First-principles data

Task: estimate the optB86b-vdW result for SrPtSn2Si (I4mm).
Answer: computed energy band gap 0.00 eV

Task: estimate the rev-vdW-DF2 result for B2 RuAl (Pm-3m) (-4.5% uniaxial strain along [111]) (remark: without LO-TO splitting).
Answer: highest-frequency Γ mode without LO–TO splitting 381 cm^-1

Task: estimate the DFT-PBEsol result for Mg₂Zn₅O₇ (R3m).
Answer: average volume per atom 11.8 A^3/atom

Task: estimate the DD-r²SCANH result for KNaTeCl6 (P312).
Answer: computed energy band gap 5.28 eV

Q: What does DFT-r2SCAN give for MgZn₂Sn₃O₆ (Fmm2)?
A: The ρ is 5.191 g/cm^3, the mean NN distance is 2.064 angstrom, the unit-cell parameter a is 5.365 angstrom, the lattice constant b is 16.09 angstrom, the c is 9.000 angstrom and the mean Mg–neighbor distance (4 nearest neighbors) is 2.013 angstrom.

Q: What does PET-OMat-S (machine-learned potential) give for RuNiGaMg (Pmmm)?
A: The lowest zone-centre optic mode frequency (negative when imaginary) is 114.7 cm^-1.

Q: What does r²SCAN+rVV10 give for Sn₃Ge₃Se₂Te₄ (Cm) (at 6 gigapascals) (remark: doubtful: the gap is so narrow that the bands may be crossed or inverted)?
A: The computed energy band gap is 0.14 eV.

Task: estimate the MACE-MPA-0 (machine-learned potential) result for Ta₂W₂Ru (I4/mmm).
Answer: lowest zone-centre optic mode frequency (negative when imaginary) 87.97 cm^-1